Bi₂SbSe₃ (P-3m1), arsenic incorporated on the bismuth sublattice (site 2 of 2), substituted fraction x = 1/12; DFT-LDA (remark: doubtful: it includes the strain energy of another functional's geometry); substitution energy E_sub 0.72 eV
SnSi3CGe3 (Pmm2), neutral Ge vacancy (next to 2 Si and 2 Sn), 32-atom cell, from the pure elements; DFT (PBEsol); formation energy E_f 0.36 eV
V₄CP₂N (P-3m1), neutral nitrogen antisite on the phosphorus site, 32 atoms/cell; HSE06 hybrid DFT; mean density of states in a window of roughly ±0.4 eV centred on EF 0.416 states/eV per atom
RbHgBr₃(0 0 1) slab (C2/m), 15.3 Å thick film; HSE06 hybrid DFT; electron affinity 3.52 eV
NbAu(1 1 0) slab (P4/mmm), 12.0 Å thick film; rev-vdW-DF2; vacuum work function 4.56 eV
FeCoSi (P-62m), neutral iron-site vacancy, 27 atoms/cell; DFT (PBEsol); mean density of states in a window of roughly ±0.4 eV centred on EF 0.908 states/eV per atom; spin polarisation near the Fermi level -47.76 %; cell spin magnetic moment 22.07 μ_B; highest spin moment of any atom 2.468 μ_B
lanthanum aluminate(0 1 0) slab (C2/c), 9.8 Å thick film; revTPSS (remark: doubtful: it includes the strain energy of another functional's geometry); surface energy 1.03 J m-2
RuNi₃Si₄ (R3), antimony incorporated on the silicon sublattice (next to 6 Ni, 1 Ru and 6 Si), substituted fraction x = 1/16; HSE06 hybrid DFT; mean density of states in a window of roughly ±0.4 eV centred on EF 0.214 states/eV per atom
Zr₃TaS₈ (R-3m), 2D slab, 2-layer stack; rVV10; cleavage energy Ecl 0.39 J m-2
TiNi₂Si₂ (I4/mmm); WC; mean density of states in a window of roughly ±0.4 eV centred on EF 0.683 states/eV per atom
RuCo₂Ni(11-20) slab (R3m), 6.3 Å thick film; DFT (PBEsol); mean density of states in a window of roughly ±0.2 eV centred on EF 1.352 states/eV per atom; spin polarisation near the Fermi level -36.17 %; highest spin moment of any atom 1.871 μ_B
Y2FeAl6 (Fm-3m); MACE-MPA-0 (machine-learned potential); isotropic shear modulus μ (Hill approximation) 56.85 GPa; modulus of elasticity (Hill average) 138.8 GPa; C11 187.2 GPa; C12 30.59 GPa; C44 45.79 GPa; max. Γ phonon freq. (computed cell) 350.4 cm-1
MnHfAs2O8 (I-4m2), neutral As vacancy (site 2 of 2), 36-atom cell; DFT (PBEsol) (remark: not the ground state); calculated highest occupied to lowest unoccupied eigenvalue gap 0.000 eV
GdNiAl (P-62m); r2SCAN meta-GGA; transverse acoustic velocity vT in polycrystalline form 2.246 km/s; θD^el 284.2 K
ordered Cd₀.₂₅Zn₀.₇₅Te (R3m), neutral interstitial copper, 32 atoms/cell; r2SCAN meta-GGA; largest displacement magnitude among host-lattice atoms 0.244 Å
ordered Ba₀.₅Ca₀.₅O (Pnma); rigid-ion Morse (force field); volume per atom 17.6 Å³ per atom
KInCl₃ (R-3); MACE-MPA-0 (machine-learned potential); C44 6.80 GPa; VRH Poisson's ratio 0.336
niobium monosulfide (P-3m1), iodine incorporated on the sulfur sublattice, substituted fraction x = 1/18; rev-vdW-DF2; mean density of states in a window of roughly ±0.4 eV centred on EF 0.640 states/eV per atom
lead(IV) sulfide, slab cut parallel to the (010) plane, ≈10 Å thick, Pb → Sn substitution at the outermost Pb sites; rMS-RPBEl; electron affinity 3.66 eV
Hf₂TiC₃ (P-3m1), phosphorus incorporated on the carbon sublattice (site 3 of 4), substituted fraction x = 1/24; MS-PBEl; mean density of states in a window of roughly ±0.4 eV centred on EF 0.147 states/eV per atom
ScPt₂Si₂(1 0 0) slab (P4/nmm), 11.6 Å thick film; DFT (PBEsol); surface energy 1.72 J m-2
CdSnZn₂O₄ (Pm), neutral zinc-site vacancy (site 1 of 2), supercell size: 32 atoms, reference: pure elements; r²SCAN+D3(BJ)-ATM (remark: doubtful: a label or description may not fit the structure that was computed); formation energy E_f 3.89 eV
WReS₃Se (Cm); DFT-LDA; mean density of states in a window of roughly ±0.2 eV centred on EF 0.472 states/eV per atom
TiOsRuSi (F-43m); DFT (PBEsol); mean density of states in a window of roughly ±0.4 eV centred on EF 0.058 states/eV per atom